DFT results

- am-SiO2 with a surface OH concentration of 4.1 per nm², C atom (in C6H16HfN2; bonded to 3 H and C; one of 2 alike) of the adsorbed product of the step O-H* + O-Hf(NEtMe)3* → (O)2Hf(NEtMe)2* + HNEtMe (earlier: Hf(NEtMe)4 binds at O-H and loses NEtMe as HNEtMe), coverage 0.69 per nm²: r²SCAN ΔSCF on r²SCAN+rVV10 geometries (remark: its lab check passed, but had no case like this; one small patch, and a learned potential made the glass; the surface is metastable, as it has a lower form; the product may have lower forms) core-level C 1s binding energy (from the vacuum level of the adsorbate-free surface, calibrated to one measured line) 289.82 eV
- clean (110) surface of molybdenum, C atom (in C2H5N; bonded to 2 H and N, and to 3 Mo of the surface) of the adsorbed product of the step NMe2* → MeN=CH2* + H* (earlier: NMe2 is adsorbed alone), coverage 0.89 per nm²: RPBE ΔSCF on r²SCAN+rVV10 geometries (remark: its lab check passed, but had no case like this; the product may have lower forms) core-level C 1s binding energy (from the Fermi level, calibrated to one measured line) 284.95 eV
- (10-10)-oriented β-Si3N4 with surface concentrations of 4.5 × 10¹⁴ NH2/cm² and 4.5 × 10¹⁴ NH/cm², C atom (in C3H9Si; bonded to 3 H and Si; one of 3 alike) of the adsorbed product of the step N-H* + SiMe3(NMe2) → N-SiMe3* + HNMe2, coverage 0.76 per nm²: PBEsol ΔSCF on r²SCAN+rVV10 geometries (remark: its lab check passed, but had no case like this; the product may have lower forms) core-level C 1s binding energy (from the vacuum level of the adsorbate-free surface, calibrated to one measured line) 288.65 eV
- pristine monoclinic HfO2(-111), C atom (in C2H5S; bonded to 3 H and C) of reacted EtSH (split into C2H5S (on Hf) and H (on O)), coverage 0.76 per nm²: r²SCAN ΔSCF on r²SCAN+rVV10 geometries (remark: its lab check passed, but had no case like this; other products may be lower) core-level C 1s binding energy (from the vacuum level of the adsorbate-free surface, calibrated to one measured line) 289.87 eV